Computed values

| Crystal | Symmetry | Functional | Result |
|---|---|---|---|
| Ag<sub>2</sub>MnCl<sub>6</sub> | #148 | DFT-HSE06 | calculated smallest direct band-gap energy E<sub>g</sub>,dir 1.58 eV |
| Mn<sub>2</sub>ScO<sub>5</sub> | #55 | DFT-HSE06 | calculated smallest direct band-gap energy E<sub>g</sub>,dir 3.14 eV |
| Ag<sub>2</sub>OF | #74 | DFT-HSE06 | calculated smallest direct band-gap energy E<sub>g</sub>,dir 1.10 eV |
| Sr<sub>3</sub>Y<sub>2</sub>UN<sub>6</sub> | #12 | DFT-HSE06 | calculated smallest direct band-gap energy E<sub>g</sub>,dir 2.42 eV; calculated band-gap energy (incl. SOC) 2.27 eV; calculated lowest direct energy gap with spin–orbit effects 2.27 eV |
| C<sub>18</sub>H<sub>22</sub>CuN<sub>4</sub>O<sub>6</sub> | #2 | DFT-HSE06 | calculated smallest direct band-gap energy E<sub>g</sub>,dir 4.04 eV |
| TlSr<sub>2</sub>AtO<sub>6</sub> | #146 | DFT-HSE06 | calculated smallest direct band-gap energy E<sub>g</sub>,dir 2.51 eV; calculated band-gap energy (incl. SOC) 1.38 eV; calculated lowest direct energy gap with spin–orbit effects 2.24 eV |
| aluminogermanate sodalite Li<sub>4</sub>Al<sub>3</sub>Ge<sub>3</sub>O<sub>12</sub>Cl | - | DFT-HSE06 | calculated smallest direct band-gap energy E<sub>g</sub>,dir 5.93 eV; calculated band-gap energy (incl. SOC) 5.89 eV |
| GeTa<sub>3</sub>(PO<sub>4</sub>)<sub>6</sub> | #146 | DFT-HSE06 | calculated smallest direct band-gap energy E<sub>g</sub>,dir 0.73 eV |